Computed values

We ran SevenNet-0 (machine-learned potential) on V4HfSiN2 in P-6m2 (remark: doubtful: the cell is unstable against strain in DFT) and found that its C44 is 40.68 GPa, its Poisson's ratio (Hill) is 0.394, its polycrystalline P-wave velocity is 5.653 km s⁻¹, its transverse sound velocity v_t of the polycrystalline aggregate is 2.361 km s⁻¹ and its θ_D from elastic constants is 343.0 K.

When K2CdTiO4 in I-4 is calculated with MACE-MPA-0+D3(BJ) (machine-learned potential), the C44 is 23.67 GPa, the Poisson's ratio (Hill) is 0.371, the polycrystalline P-wave velocity is 4.455 km s⁻¹, the transverse sound velocity v_t of the polycrystalline aggregate is 2.017 km s⁻¹ and the θ_D from elastic constants is 258.9 K.

We ran SevenNet-0 (machine-learned potential) on BaCoGa6 in P4/mmm and found that its C44 is 16.93 GPa, its Poisson's ratio (Hill) is 0.363, its polycrystalline P-wave velocity is 3.691 km s⁻¹, its transverse sound velocity v_t of the polycrystalline aggregate is 1.709 km s⁻¹ and its θ_D from elastic constants is 212.3 K.

We ran PET-MAD-S 1.6 (machine-learned potential) on LaZnGa3 in I-4m2 and found that its C44 is 39.31 GPa, its Poisson's ratio (Hill) is 0.289, its polycrystalline P-wave velocity is 4.275 km s⁻¹, its transverse sound velocity v_t of the polycrystalline aggregate is 2.329 km s⁻¹ and its θ_D from elastic constants is 286.9 K.

We ran PET-OMAD-S (machine-learned potential) on Ga2Al2BSb5 in R3m and found that its C44 is 26.06 GPa, its Poisson's ratio (Hill) is 0.275, its Vickers hardness predicted by an empirical model is 4.388 GPa, its polycrystalline P-wave velocity is 4.290 km s⁻¹, its transverse sound velocity v_t of the polycrystalline aggregate is 2.390 km s⁻¹ and its θ_D from elastic constants is 265.6 K.

We ran PET-OMat-S (machine-learned potential) on FePt2Cd in P4/mmm and found that its C44 is 65.11 GPa, its Poisson's ratio (Hill) is 0.338, its polycrystalline P-wave velocity is 3.948 km s⁻¹, its transverse sound velocity v_t of the polycrystalline aggregate is 1.951 km s⁻¹ and its θ_D from elastic constants is 259.8 K.

When MnGe4Te5 in I4 is calculated with DFT-PBEsol (remark: not the ground state), the C44 is 17.07 GPa, the maximum local spin moment is 4.281 μ_B, the Poisson's ratio (Hill) is 0.231, the polycrystalline P-wave velocity is 3.811 km s⁻¹, the transverse sound velocity v_t of the polycrystalline aggregate is 2.253 km s⁻¹ and the θ_D from elastic constants is 253.5 K.

When K2Cu in P6/mmm is calculated with DFT (LDA), the C44 is 2.18 GPa.

When LaSH in P-6m2 is calculated with PET-OMAD-S (machine-learned potential), the C44 is 20.80 GPa, the Poisson's ratio (Hill) is 0.310, the polycrystalline P-wave velocity is 4.338 km s⁻¹, the transverse sound velocity v_t of the polycrystalline aggregate is 2.275 km s⁻¹ and the θ_D from elastic constants is 290.3 K.

When Hg3ZnS2Se2 in P3m1 is calculated with DFT-PBEsol, the C44 is 14.70 GPa, the Poisson's ratio (Hill) is 0.370, the polycrystalline P-wave velocity is 3.279 km s⁻¹, the transverse sound velocity v_t of the polycrystalline aggregate is 1.491 km s⁻¹ and the θ_D from elastic constants is 169.9 K.

We ran PET-OMat-S (machine-learned potential) on Co4MgIn3 in P4/mmm and found that its C44 is 78.64 GPa, its Poisson's ratio (Hill) is 0.285, its polycrystalline P-wave velocity is 4.739 km s⁻¹, its transverse sound velocity v_t of the polycrystalline aggregate is 2.598 km s⁻¹ and its θ_D from elastic constants is 350.4 K.

When YSn2 in P6/mmm is calculated with SevenNet-0 (machine-learned potential) (remark: doubtful: it relaxed to a cell whose proportions differ from the given one's by over 8%), the C44 is 12.82 GPa and the Poisson's ratio (Hill) is 0.398.

When Sc2H2ClBr3 in P3m1 is calculated with PET-MAD-S 1.6+D3(BJ) (machine-learned potential), the C44 is 8.63 GPa and the Poisson's ratio (Hill) is 0.240.

We ran PET-OMat-S (machine-learned potential) on MgPb3Sn2S6 in P3m1 and found that its C44 is 40.73 GPa, its Poisson's ratio (Hill) is 0.294, its polycrystalline P-wave velocity is 3.845 km s⁻¹, its transverse sound velocity v_t of the polycrystalline aggregate is 2.077 km s⁻¹ and its θ_D from elastic constants is 236.8 K.

We ran MACE-MPA-0 (machine-learned potential) on Ca2Ni3CuSnSi in P3m1 (on the lattice of Ca2Ni3CuSiGe) and found that its C44 is 23.36 GPa, its Poisson's ratio (Hill) is 0.283, its polycrystalline P-wave velocity is 4.564 km s⁻¹, its transverse sound velocity v_t of the polycrystalline aggregate is 2.512 km s⁻¹ and its θ_D from elastic constants is 319.3 K.

We ran SevenNet-0 (machine-learned potential) on Cd2Zn3Se3Te2 in R3m and found that its C44 is 13.09 GPa, its Poisson's ratio (Hill) is 0.347, its polycrystalline P-wave velocity is 3.460 km s⁻¹, its transverse sound velocity v_t of the polycrystalline aggregate is 1.673 km s⁻¹ and its θ_D from elastic constants is 183.4 K.

We ran Stillinger-Weber (force field) on CdHgSeTe in P3m1 and found that its C44 is 17.94 GPa, its Poisson's ratio (Hill) is 0.315, its polycrystalline P-wave velocity is 3.233 km s⁻¹, its transverse sound velocity v_t of the polycrystalline aggregate is 1.680 km s⁻¹ and its θ_D from elastic constants is 178.5 K.

When CrIrGa in P3m1 is calculated with MACE-MPA-0 (machine-learned potential), the C44 is 56.98 GPa, the Poisson's ratio (Hill) is 0.336, the polycrystalline P-wave velocity is 4.479 km s⁻¹, the transverse sound velocity v_t of the polycrystalline aggregate is 2.227 km s⁻¹ and the θ_D from elastic constants is 310.3 K.

We ran EAM (force field) on TaTi5Co2 in P-4m2 (remark: doubtful: the cell is unstable against strain in DFT) and found that its C44 is 16.51 GPa, its Poisson's ratio (Hill) is 0.362, its polycrystalline P-wave velocity is 4.958 km s⁻¹, its transverse sound velocity v_t of the polycrystalline aggregate is 2.304 km s⁻¹ and its θ_D from elastic constants is 304.7 K.

We ran optB86b-vdW on vanadium phosphide (VP) in I41md and found that its C44 is 121.2 GPa, its Poisson's ratio (Hill) is 0.240, its polycrystalline P-wave velocity is 8.079 km s⁻¹, its transverse sound velocity v_t of the polycrystalline aggregate is 4.727 km s⁻¹ and its θ_D from elastic constants is 660.8 K.

We ran MACE-MPA-0 (machine-learned potential) on LaSmBiO2 in P4/mmm and found that its C44 is 6.63 GPa and its Poisson's ratio (Hill) is 0.349.

When AgCuAlInSe4 in I-4 is calculated with MACE-MPA-0 (machine-learned potential), the C44 is 22.49 GPa, the Poisson's ratio (Hill) is 0.358, the polycrystalline P-wave velocity is 3.737 km s⁻¹, the transverse sound velocity v_t of the polycrystalline aggregate is 1.758 km s⁻¹ and the θ_D from elastic constants is 200.4 K.

We ran MACE-MPA-0 (machine-learned potential) on ZrAlNi6 in P4/mmm (on the lattice of ZrCoNi6) and found that its C44 is 116.4 GPa, its Poisson's ratio (Hill) is 0.312, its polycrystalline P-wave velocity is 6.029 km s⁻¹, its transverse sound velocity v_t of the polycrystalline aggregate is 3.149 km s⁻¹ and its θ_D from elastic constants is 456.2 K.

When KVS2 in R3m is calculated with PET-OMat-S (machine-learned potential), the C44 is 28.78 GPa and the Poisson's ratio (Hill) is 0.385.

We ran PET-MAD-S 1.6 (machine-learned potential) on SrGeH6 in R-3m and found that its C44 is 9.61 GPa, its Poisson's ratio (Hill) is 0.279, its polycrystalline P-wave velocity is 4.447 km s⁻¹, its transverse sound velocity v_t of the polycrystalline aggregate is 2.462 km s⁻¹ and its θ_D from elastic constants is 372.9 K.

We ran SevenNet-l3i5 (machine-learned potential) on Hf4MoSi3 in I4/mcm and found that its C44 is 41.03 GPa, its Poisson's ratio (Hill) is 0.337, its polycrystalline P-wave velocity is 4.564 km s⁻¹, its transverse sound velocity v_t of the polycrystalline aggregate is 2.263 km s⁻¹ and its θ_D from elastic constants is 291.3 K.

We ran PET-OMAD-S (machine-learned potential) on CsNaInBi in R3m and found that its C44 is 7.40 GPa, its Poisson's ratio (Hill) is 0.295, its polycrystalline P-wave velocity is 2.112 km s⁻¹, its transverse sound velocity v_t of the polycrystalline aggregate is 1.139 km s⁻¹ and its θ_D from elastic constants is 110.2 K.

When Ca2SeF2 in P-3m1 is calculated with SevenNet-l3i5 (machine-learned potential), the C44 is 38.17 GPa, the Poisson's ratio (Hill) is 0.256, the polycrystalline P-wave velocity is 5.334 km s⁻¹, the transverse sound velocity v_t of the polycrystalline aggregate is 3.057 km s⁻¹ and the θ_D from elastic constants is 378.1 K.

We ran PET-OMat-S (machine-learned potential) on Nb6Au7 in R-3m and found that its C44 is 24.88 GPa, its Poisson's ratio (Hill) is 0.416, its polycrystalline P-wave velocity is 3.909 km s⁻¹, its transverse sound velocity v_t of the polycrystalline aggregate is 1.484 km s⁻¹ and its θ_D from elastic constants is 190.5 K.

We ran MACE-MPA-0 (machine-learned potential) on TiAg2Al4 in R-3m and found that its C44 is 31.14 GPa, its Poisson's ratio (Hill) is 0.313, its polycrystalline P-wave velocity is 5.144 km s⁻¹, its transverse sound velocity v_t of the polycrystalline aggregate is 2.683 km s⁻¹ and its θ_D from elastic constants is 345.3 K.

We ran HISS on Hf5WZn2 in I4/mmm (remark: doubtful: the cell is unstable against strain in DFT) and found that its C44 is 118.8 GPa, its Poisson's ratio (Hill) is 0.284, its polycrystalline P-wave velocity is 4.180 km s⁻¹, its transverse sound velocity v_t of the polycrystalline aggregate is 2.296 km s⁻¹ and its θ_D from elastic constants is 283.4 K.

We ran MACE-MPA-0 (machine-learned potential) on TiV3Si2C6 in P3m1 and found that its C44 is 54.53 GPa, its Poisson's ratio (Hill) is 0.326, its polycrystalline P-wave velocity is 7.939 km s⁻¹, its transverse sound velocity v_t of the polycrystalline aggregate is 4.033 km s⁻¹ and its θ_D from elastic constants is 596.5 K.